DFT results

Ti4ZrV3Ge4 in I-42m by HSE12s+SOC (remark: doubtful) -> formation energy referenced to the P4/nmm phases of TiVGe and TiZrGe 33.26 meV/atom